{"formula": "gas-phase dissociative ionization e⁻ + HfCpF → HfF⁺ + Cp + 2 e⁻", "xc": "ωB97M-V//ωB97X-D3(BJ)", "remark": "not checked against measurements; spin-contaminated", "thermochemical threshold energy at 0 K [eV]": 11.41}
{"formula": "interstitial O in amorphous In-Zn-O with an In/Zn atomic ratio of 1/1", "case": "site hosting a peroxo group at defect charge 0, one O neighboring Zn at 2.12 Å and In at 2.19 Å, its partner three In at 2.25, 2.34 and 2.55 Å, Fermi level at the bottom of the conduction band, with respect to 1/2 O₂", "xc": "HSE", "remark": "a learned potential made the glass; not checked against measurements, and a related check on crystals missed; one site in one model; includes a lasting rearrangement of the glass", "formation energy (charge -2) [eV]": -0.09}
{"formula": "gas-phase EI fragmentation C₃H₆ + e⁻ → [CH₃CHCH]⁺ (rearrangement ion) + H + 2e⁻", "case": "parent molecule: propene", "xc": "B2GP-PLYP-D3(BJ)//ωB97X-D3(BJ)", "remark": "this method's mean absolute error is over its lab check's limit", "thermochemical threshold energy at 0 K [eV]": 11.96}
{"formula": "interstitial O in amorphous InGaZnO4 of low density (5.24 g/cm³)", "case": "at a site where it rests at charge 0 as a peroxide ion, with O bonded to Ga at 1.93 Å, In at 2.28 Å, and O bonded to Zn at 1.96 Å, In at 2.22 Å", "xc": "HSE06 (relaxed in HSE06)", "remark": "a learned potential made the glass; not checked against measurements, and a related check on crystals missed; one site in one model; a lower form of another sort isn't counted", "transition level below conduction band (0/-1) [eV]": 0.59, "transition level below conduction band (-1/-2) [eV]": 1.25, "transition level above valence band (0/-1) [eV]": 1.90, "transition level above valence band (-1/-2) [eV]": 1.24}
{"formula": "gas-phase H⁺ formation via e⁻ + PtH → Pt + H⁺ + 2e⁻", "xc": "ωB97M-V//ωB97X-D3(BJ)", "remark": "not checked against measurements; a ground state's spin is unsure", "thermochemical threshold energy at 0 K [eV]": 16.88}
{"formula": "adsorbed HCHO on the Ru/Si-terminated (110) surface of CsCl-type RuSi", "xc": "r²SCAN+rVV10//rev-vdW-DF2", "remark": "the same calculation in rev-vdW-DF2 missed its lab check", "adsorption energy (negative if bound) [eV]": -1.04, "formation energy (against CH4(g), H2O(g) and H2(g)) [eV]": 1.57}
{"formula": "AlMe2Cl adsorbed on β-Si3N4(0001) with 6.0 Cl and 6.0 NH per nm²", "case": "0.67 intact molecules per nm²", "xc": "HSE06-D3//r²SCAN+rVV10", "remark": "not checked against measurements; at best metastable, as a reacted form is lower in r2SCAN+rVV10", "adsorption energy (against half a free [AlMe2Cl]2 molecule) [eV]": 0.19}
{"formula": "bond-breaking step MoOCl* → MoCl* + O* on oxygen-precovered molybdenum (110), 10.7 O nm⁻²", "case": "surface cell area 1.12 nm²", "xc": "r²SCAN+rVV10//rev-vdW-DF2", "remark": "the same calculation in rev-vdW-DF2 missed its lab check on clean surfaces' barriers; the layer rearranges into a higher form than its reference, and a lower one may exist; the layer has a lower arrangement that the search missed; the barrier may be too high, as the path starts above the reactants' lowest state; the saddle has no imaginary mode on a rigid slab", "activation barrier from the adsorbed reactant [eV]": 1.30}
{"formula": "gas-phase reaction Ta(OtBu)5 → Ta(OH)(OtBu)4 + Me2C=CH2", "xc": "transition-state theory on ωB97M(2)//ωB97M-V", "remark": "not checked against measurements", "log10 of the high-pressure rate constant in s⁻¹ (200 °C)": -9.1, "log10 of the high-pressure rate constant in s⁻¹ (300 °C)": -5.2, "log10 of the high-pressure rate constant in s⁻¹ (400 °C)": -2.4}
{"formula": "2H-MoSe₂ (P63/mmc) substitutionally doped with arsenic to 3.2×10²⁰ cm⁻³ (1% of the selenium sites)", "case": "bulk layered crystal, periodic array of neutral dopants, at the undoped r2SCAN+rVV10 lattice, site symmetry 3m", "xc": "r²SCAN+rVV10", "remark": "not checked against measurements", "mean nearest-neighbor distance of As [Å]": 2.542, "displacement of As from the lattice site [Å]": 0.03, "mean nearest-neighbor distance of the replaced atom in the undoped host [Å]": 2.530}
{"formula": "hydrogen-covered Si₀.₂₅Ge₀.₇₅ (001) surface with 2×1 periodicity, apart from the reaction site", "case": "reaction SiHCl3(g) → SiHCl2* + Cl* (dissociative adsorption) at the two atoms of one dimer (bare Si and bare Si), 2.51 nm² surface cell", "xc": "transition-state theory on HSE06-D3(BJ)//r²SCAN+rVV10 with a ωB97M-V cluster correction", "remark": "r2SCAN+rVV10 missed its lab check on barriers; one random arrangement of the alloy", "log10 of the rate of crossing the barrier in s⁻¹ (from the gas at 1 Torr, per free site, 300 °C)": 2.8, "log10 of the rate of crossing the barrier in s⁻¹ (from the gas at 1 Torr, per free site, 400 °C)": 2.6, "log10 of the rate of crossing the barrier in s⁻¹ (from the gas at 1 Torr, per free site, 500 °C)": 2.4, "log10 of the rate constant of crossing the barrier in s⁻¹ (from the adsorbed state, 300 °C)": 9.7, "log10 of the rate constant of crossing the barrier in s⁻¹ (from the adsorbed state, 400 °C)": 10.0, "log10 of the rate constant of crossing the barrier in s⁻¹ (from the adsorbed state, 500 °C)": 10.3}
{"formula": "hydroxylated (001) surface of monoclinic HfO₂ with 7.6 bridging OH groups per nm²", "case": "surface O atom (bonded to H and 2 Hf, and to Hf of the adsorbate; 0.2 Å above the adsorbate-free surface's top heavy atom) beside the adsorbed product of the step O-Hf(NEtMe)3* + H2O → O-Hf(NEtMe)2(OH)* + HNEtMe (earlier: Hf(NEtMe)4 binds at O-H and loses NEtMe as HNEtMe), adsorbate coverage of 0.95 per nm²", "xc": "r²SCAN on r²SCAN+rVV10 geometries", "remark": "the product may have lower forms", "Bader charge of O (ground state) [e]": -1.37, "Bader charge of O (with the core hole, counting its charge) [e]": -0.86}